Calculated properties

## VN in P63/mmc
LDA results
N(E) within ~0.4 eV of E$_{F}$: 0.441 states/eV per atom

## L12-ordered Au$_{3}$Ag, Cd dopant on an Ag site ($\mathrm{Cd_{Ag}}$), 1 of 8 replaced
r2SCAN results
N(E) within ~0.4 eV of E$_{F}$: 0.279 states/eV per atom

## NbTi$_{3}$C$_{4}$ in Pmmm, No. 47, B dopant on a C site ($\mathrm{B_{C}}$) (site 2 of 3), 6.25% B doping
PBE results
N(E) within ~0.4 eV of E$_{F}$: 0.241 states/eV per atom

## YSb (yttrium antimonide) in Immm, No. 71
LDA results
N(E) within ~0.4 eV of E$_{F}$: 0.170 states/eV per atom

## Ir$_{2}$Co$_{3}$ in C2/m, No. 12
PBEsol results
N(E) within ~0.4 eV of E$_{F}$: 1.347 states/eV per atom
spin polarisation near the Fermi level: -18.36 %
maximum local spin moment: 1.626 μ_B

## Ti$_{3}$MoSe$_{4}$Te$_{4}$ in P3m1, No. 156, Bi dopant on a Te site ($\mathrm{Bi_{Te}}$) (site 1 of 4), 25% Bi doping
r2SCAN results
N(E) within ~0.4 eV of E$_{F}$: 0.445 states/eV per atom

## ZrNbC$_{2}$ in R$\bar{3}$m, No. 166, neutral C vacancy ($\mathrm{V_{C}}$), supercell size: 28 atoms
RPBE results
N(E) within ~0.4 eV of E$_{F}$: 0.281 states/eV per atom

## ZrV$_{2}$CN$_{2}$ in P3m1, No. 156
PW91 results
N(E) within ~0.4 eV of E$_{F}$: 0.655 states/eV per atom

## Ti8Si7Ge in C2/m, neutral Ti vacancy (site 3 of 3), 32-atom cell
r2SCAN results
N(E) within ~0.4 eV of E$_{F}$: 0.564 states/eV per atom

## Sn2CGe in R3m, neutral Sn-on-Ge antisite, 28-atom cell
PBEsol results
N(E) within ~0.4 eV of E$_{F}$: 0.233 states/eV per atom

## Hf$_{3}$ZrC$_{3}$N in R3m, No. 160, Cl dopant on a C site ($\mathrm{Cl_{C}}$) (site 3 of 3), 1 of 12 replaced
PBEsol results
N(E) within ~0.4 eV of E$_{F}$: 0.234 states/eV per atom

## InAu$_{2}$Bi in P$\bar{6}$m2, No. 187, Cd dopant on an In site ($\mathrm{Cd_{In}}$), 1 of 8 replaced
RPBE results
remark: doubtful
N(E) within ~0.4 eV of E$_{F}$: 0.324 states/eV per atom

## Mo$_{3}$Mn$_{3}$Pt$_{2}$ in P$\bar{6}$m2, No. 187, Ga dopant on a Pt site ($\mathrm{Ga_{Pt}}$) (site 1 of 2), 25% Ga doping
PBE results
N(E) within ~0.4 eV of E$_{F}$: 0.859 states/eV per atom
spin polarisation near the Fermi level: -4.85 %
total spin moment m$_{s}$ of the cell: 4.225 μ_B
maximum local spin moment: 1.718 μ_B

## HfVB$_{4}$ in Immm, No. 71
MS2 results
N(E) within ~0.4 eV of E$_{F}$: 0.346 states/eV per atom

## SiGe$_{5}$C$_{2}$ in P$\bar{4}$2m, No. 111, In dopant on a Ge site ($\mathrm{In_{Ge}}$) (next to 4 Ge), 1 of 20 replaced
r2SCAN results
N(E) within ~0.4 eV of E$_{F}$: 0.179 states/eV per atom

## bcc tungsten
PBE results
N(E) within ~0.4 eV of E$_{F}$: 0.478 states/eV per atom